DFT results

When sodium silver fluoride (NaAg2F4) (I4_1/amd, No. 141) is calculated with DFT (r2SCAN), the magnetic moment is 0.1 μB/atom. When protactinium neptunium nitride (Pa5NpN6) (C2/m, No. 12) is calculated with DFT (r2SCAN), the magnetic moment is 0.0 μB/atom. We ran r2SCAN+U on barium molybdenum fluoride (BaMoF6) (P-1, No. 2) and found that its magnetic moment is 0.2 μB/atom. When chromium manganese silicide (CrMnSi2) (P2_1, No. 4) is calculated with DFT (r2SCAN), the magnetic moment is 0.7 μB/atom. We ran DFT (r2SCAN) on barium palladium rhodium oxide (Ba2PdRhO6) (C2/m, No. 12) and found that its magnetic moment is 0.1 μB/atom. We ran r2SCAN+U on Ni3 O8 P2 (Cmce, No. 64) and found that its magnetic moment is 0.2 μB/atom. We ran DFT (r2SCAN) on intermetallic YTiAu6 (Pmm2, No. 25) and found that its magnetic moment is 0.0 μB/atom. When intermetallic Fe4Pd5 (I4/mmm, No. 139) is calculated with DFT (r2SCAN), the magnetic moment is 1.6 μB/atom. We ran r2SCAN+U on potassium iron plutonium oxide (K2FePuO6) (Fm-3m, No. 225) and found that its magnetic moment is 0.6 μB/atom. We ran r2SCAN+rVV10 on Cl2 Gd2 P1 (P-3m1, No. 164) and found that its magnetic moment is 0.0 μB/atom. We ran r2SCAN+rVV10 on bismuth manganese telluride (Bi6MnTe10) (R-3m, No. 166) and found that its magnetic moment is 0.3 μB/atom. We ran r2SCAN+U on Cl4 Cu7 Na2 O14 Se4 (P-1, No. 2) and found that its magnetic moment is 0.1 μB/atom. We ran DFT (r2SCAN) on calcium europium niobium oxide (CaEu2NbO6) (P2_1/c, No. 14) and found that its magnetic moment is 0.0 μB/atom. When intermetallic Pd12Pt3In (P4/mmm, No. 123) is calculated with DFT (r2SCAN), the magnetic moment is 0.2 μB/atom. When Mn5Si (P4/mmm) is calculated with DFT (r2SCAN), the magnetic moment is 0.0 μB/atom. We ran DFT (r2SCAN) on cerium neptunium sulfide (CeNpS4) (P4/mmm, No. 123) and found that its magnetic moment is 0.0 μB/atom. When CrFe2Ni (Cmm2) is calculated with DFT (r2SCAN), the magnetic moment is 1.3 μB/atom. We ran DFT (r2SCAN) on YMn6GaGe5 (P-6m2) and found that its magnetic moment is 0.0 μB/atom. When YCrO4 (I4122) is calculated with r2SCAN+U, the magnetic moment is 0.2 μB/atom. When intermetallic LaY3Mg (C2/m, No. 12) is calculated with DFT (r2SCAN), the magnetic moment is 0.0 μB/atom. We ran DFT (r2SCAN) on intermetallic Hf3VPd12 (P4/mmm, No. 123) and found that its magnetic moment is 0.1 μB/atom. When nickel manganese tin telluride (NiMnSnTe3) (Cmcm, No. 63) is calculated with r2SCAN+rVV10, the magnetic moment is 0.6 μB/atom. When B2 Ge1 Rh9 Y3 (P-3m1, No. 164) is calculated with DFT (r2SCAN), the magnetic moment is 0.1 μB/atom. We ran DFT (r2SCAN) on molybdenum chromium phosphide (MoCrP) (Pnma, No. 62) and found that its magnetic moment is 0.0 μB/atom.